ordered Zn0.8Hg0.2Te (R3m, No. 160) by Stillinger-Weber (force field) -> modulus of rigidity (Hill average) 18.71 GPa, VRH-averaged elastic modulus E 49.88 GPa, c11 78.79 GPa, c12 37.89 GPa, c13 34.44 GPa, c33 76.11 GPa
GaMg2SbN4 (Pmn21, No. 31) by DFT-PBEsol -> modulus of rigidity (Hill average) 67.85 GPa, VRH-averaged elastic modulus E 174.7 GPa, highest zone-center phonon frequency of the computed cell 692.2 cm-1, ν_VRH 0.288, longitudinal wave speed c_L in a polycrystal 6.901 km/s, isotropic aggregate V_S 3.768 km/s
ordered Al0.75In0.25P0.5Sb0.5 (Cm, No. 8) by DFT-PBEsol -> modulus of rigidity (Hill average) 32.68 GPa, VRH-averaged elastic modulus E 83.70 GPa, highest zone-center phonon frequency of the computed cell 405.5 cm-1, ΔH_mix relative to Al2PSb (Cm) and In2PSb (Cm) 14.31 meV/atom, ν_VRH 0.281, calculated Vickers hardness (empirical relation) 4.935 GPa
PdBaGeSi2 (I4mm, No. 107) by SevenNet-l3i5 (machine-learned potential) -> modulus of rigidity (Hill average) 22.61 GPa, VRH-averaged elastic modulus E 61.22 GPa, c11 105.5 GPa, c12 55.08 GPa, c13 54.32 GPa, c33 90.71 GPa
marcasite-type iron diselenide (Pnnm, No. 58) by PET-OMAD-S (machine-learned potential) -> modulus of rigidity (Hill average) 90.53 GPa, VRH-averaged elastic modulus E 219.3 GPa, ν_VRH 0.211, longitudinal wave speed c_L in a polycrystal 5.763 km/s, isotropic aggregate V_S 3.486 km/s, Debye temperature (elastic) 456.4 K; vs lab value: Debye temperature = 366 K (calorimetric, near 0 K, from T^3 law)
Ir4Pd2InGa5 (I4/mmm) by PET-OMAD-S (machine-learned potential) -> modulus of rigidity (Hill average) 52.31 GPa, VRH-averaged elastic modulus E 143.1 GPa, highest zone-center phonon frequency of the computed cell 213.5 cm-1, ΔH_mix relative to Ir2PdGa3 (P4/mmm) and Ir2PdIn3 (P4/mmm) 23.84 meV/atom, ν_VRH 0.368, longitudinal wave speed c_L in a polycrystal 4.261 km/s
In2Ni3Te2 (R-3m, No. 166) by SevenNet-0 (machine-learned potential) -> modulus of rigidity (Hill average) 16.64 GPa, VRH-averaged elastic modulus E 45.24 GPa, c11 71.45 GPa, c12 42.10 GPa, c13 43.61 GPa, c33 81.35 GPa
In3CuP2S2 (P-4m2, No. 115) by DFT-PBEsol -> modulus of rigidity (Hill average) 28.28 GPa, VRH-averaged elastic modulus E 74.81 GPa, c11 120.3 GPa, c12 35.35 GPa, c13 57.96 GPa, c33 90.34 GPa
SnRh7 (Fm-3m, No. 225) by PET-MAD-S 1.6 (machine-learned potential) -> modulus of rigidity (Hill average) 113.9 GPa, VRH-averaged elastic modulus E 292.9 GPa, c11 331.9 GPa, c12 175.8 GPa, c44 146.8 GPa, ν_VRH 0.286
AlRbSbH (P3m1, No. 156) by SevenNet-0+D3(BJ) (machine-learned potential) -> modulus of rigidity (Hill average) 11.54 GPa, VRH-averaged elastic modulus E 30.45 GPa, c11 47.56 GPa, c12 20.59 GPa, c13 20.00 GPa, c33 37.94 GPa
CdCu2GeSe2Te2 (Fmm2, No. 42) by PET-MAD-S 1.6 (machine-learned potential) -> modulus of rigidity (Hill average) 20.38 GPa, VRH-averaged elastic modulus E 54.32 GPa, ν_VRH 0.333, longitudinal wave speed c_L in a polycrystal 3.736 km/s, isotropic aggregate V_S 1.871 km/s, Debye temperature (elastic) 211.3 K
LaSH (P63/mmc, No. 194) by DFT-r2SCAN -> modulus of rigidity (Hill average) 55.66 GPa, VRH-averaged elastic modulus E 136.3 GPa, c11 169.2 GPa, c12 47.77 GPa, c13 45.67 GPa
ZrLaPO6 (P312, No. 149) by MACE-MPA-0 (machine-learned potential) -> modulus of rigidity (Hill average) 59.52 GPa, VRH-averaged elastic modulus E 156.5 GPa, c11 257.8 GPa, c12 127.9 GPa, c13 79.93 GPa, c33 198.4 GPa
ZnPtRhY (F-43m, No. 216) by SevenNet-0 (machine-learned potential) (remark: doubtful: the cell is unstable against strain in DFT) -> modulus of rigidity (Hill average) 1.88 GPa, VRH-averaged elastic modulus E 5.61 GPa, c11 130.1 GPa, c12 126.6 GPa, c44 1.96 GPa, ν_VRH 0.493
ordered Ti0.5Zr0.5NbSi (I4mm, No. 107) by MACE-MPA-0 (machine-learned potential) -> modulus of rigidity (Hill average) 65.37 GPa, VRH-averaged elastic modulus E 170.9 GPa, c11 205.2 GPa, c12 170.7 GPa, c13 80.70 GPa, c33 257.4 GPa
Mg6ZrTe8 (Fm-3m) by DFT-PBEsol -> modulus of rigidity (Hill average) 26.54 GPa, VRH-averaged elastic modulus E 65.95 GPa, c11 84.44 GPa, c12 21.83 GPa, c44 23.76 GPa
MgSc3FeCo (I4/mmm) by DFT-PBEsol -> modulus of rigidity (Hill average) 43.09 GPa, VRH-averaged elastic modulus E 109.7 GPa, highest zone-center phonon frequency of the computed cell 311.9 cm-1, ΔH_mix relative to MgSc3Co2 (P4/mmm) and MgSc3Fe2 (P4/mmm) -12.70 meV/atom, ν_VRH 0.273, longitudinal wave speed c_L in a polycrystal 5.616 km/s
ordered Ga0.5In0.5F2 (C2/c, No. 15) by PET-MAD-S 1.6 (machine-learned potential) -> modulus of rigidity (Hill average) 21.00 GPa, VRH-averaged elastic modulus E 54.24 GPa, ν_VRH 0.292, longitudinal wave speed c_L in a polycrystal 3.745 km/s, isotropic aggregate V_S 2.030 km/s, Debye temperature (elastic) 278.8 K
ordered In0.75Ga0.25Sb (P-43m, No. 215) by PET-MAD-S 1.6 (machine-learned potential) -> modulus of rigidity (Hill average) 21.95 GPa, VRH-averaged elastic modulus E 56.41 GPa, c11 62.99 GPa, c12 34.01 GPa, c44 29.01 GPa, ν_VRH 0.285
PdScMg2 (F-43m, No. 216) by MACE-MPA-0 (machine-learned potential) -> modulus of rigidity (Hill average) 23.30 GPa, VRH-averaged elastic modulus E 62.26 GPa, c11 77.67 GPa, c12 56.28 GPa, c44 38.95 GPa, ν_VRH 0.336
RuTa2Zr (P4mm, No. 99) by PET-OMAD-S (machine-learned potential) -> modulus of rigidity (Hill average) 62.31 GPa, VRH-averaged elastic modulus E 167.0 GPa, c11 263.3 GPa, c12 155.4 GPa, c13 125.0 GPa, c33 238.3 GPa
LuFrO2 (P63/mmc, No. 194) by PET-MAD-S 1.6 (machine-learned potential) -> modulus of rigidity (Hill average) 44.86 GPa, VRH-averaged elastic modulus E 117.2 GPa, c11 194.7 GPa, c12 67.25 GPa, c13 40.05 GPa, c33 225.1 GPa
ordered ZrIn0.5Al0.5 (Cmmm, No. 65) by PET-OMAD-S (machine-learned potential) -> modulus of rigidity (Hill average) 52.05 GPa, VRH-averaged elastic modulus E 133.3 GPa, ν_VRH 0.281, longitudinal wave speed c_L in a polycrystal 5.036 km/s, isotropic aggregate V_S 2.780 km/s, Debye temperature (elastic) 339.9 K
TaAlCu4 (F-43m) by SevenNet-l3i5 (machine-learned potential) -> modulus of rigidity (Hill average) 41.54 GPa, VRH-averaged elastic modulus E 113.9 GPa, c11 183.1 GPa, c12 128.6 GPa, c44 55.12 GPa, ν_VRH 0.371
ordered LaTa0.5Nb1.5Ru2 (C222, No. 21) by PET-OMat-S (machine-learned potential) -> modulus of rigidity (Hill average) 34.94 GPa, VRH-averaged elastic modulus E 95.97 GPa, ν_VRH 0.374, longitudinal wave speed c_L in a polycrystal 4.399 km/s, isotropic aggregate V_S 1.976 km/s, Debye temperature (elastic) 239.8 K
ordered CuTe0.5S0.5 (Cmc21, No. 36) by PET-OMAD-S (machine-learned potential) -> modulus of rigidity (Hill average) 24.66 GPa, VRH-averaged elastic modulus E 65.03 GPa, ν_VRH 0.319, longitudinal wave speed c_L in a polycrystal 3.922 km/s, isotropic aggregate V_S 2.024 km/s, Debye temperature (elastic) 249.5 K
Pb3SnIn4 (C222, No. 21) by MACE-MPA-0 (machine-learned potential) -> modulus of rigidity (Hill average) 5.95 GPa, VRH-averaged elastic modulus E 16.95 GPa, highest zone-center phonon frequency of the computed cell 85.87 cm-1, ΔH_mix relative to InSn (I41/amd) and InPb (I41/amd) 2.150 meV/atom, ν_VRH 0.424, longitudinal wave speed c_L in a polycrystal 2.296 km/s
ZnSr2 (I4/mmm, No. 139) by DFT-HSE06 -> modulus of rigidity (Hill average) 12.75 GPa, VRH-averaged elastic modulus E 30.66 GPa, c11 41.12 GPa, c12 4.46 GPa, c13 8.58 GPa, c33 29.80 GPa
Al2Ba2Se5 (P-3m1, No. 164) by vdW-DF3-opt1 -> modulus of rigidity (Hill average) 10.30 GPa, VRH-averaged elastic modulus E 28.65 GPa, c11 45.17 GPa, c12 39.53 GPa, c13 38.74 GPa
ScPbSnI7 (Cm, No. 8) by PET-OMAD-S (machine-learned potential) -> modulus of rigidity (Hill average) 7.92 GPa, VRH-averaged elastic modulus E 19.37 GPa, ν_VRH 0.223, longitudinal wave speed c_L in a polycrystal 2.004 km/s, isotropic aggregate V_S 1.197 km/s, Debye temperature (elastic) 117.5 K
GaHf2B6 (P6/mmm, No. 191) by MACE-MPA-0 (machine-learned potential) -> modulus of rigidity (Hill average) 134.2 GPa, VRH-averaged elastic modulus E 332.4 GPa, c11 430.0 GPa, c12 116.6 GPa, c13 117.5 GPa, c33 352.2 GPa
K4Na2AsSb (P-6m2) by GAM -> modulus of rigidity (Hill average) 7.57 GPa, VRH-averaged elastic modulus E 19.03 GPa, c11 24.74 GPa, c12 9.54 GPa, c13 6.78 GPa, c33 22.38 GPa